When a neutral Zn vacancy defect (site 4 of 5) in ordered Hg0.375Zn0.625S0.75Se0.25 (space group P3m1) (simulation box of 48 atoms) is calculated with DFT (r2SCAN) (remark: doubtful), the calculated largest spacing between adjacent energy levels near the Fermi level is 0.409 eV.
When neutral Pt on the Au site in Au2Cu3Pt2 (space group P-1) (relative to the pure elements, supercell of 28 atoms) is calculated with SOGGA (remark: doubtful: it includes the strain energy of another functional's geometry), the formation energy is 0.0 eV.